Ti4AuAg (space group P4/mmm, No. 123) by HISS → calculated bandgap energy 0.00 eV
RbAuO2 (space group Cmcm, No. 63) by HSE → calculated bandgap energy 3.35 eV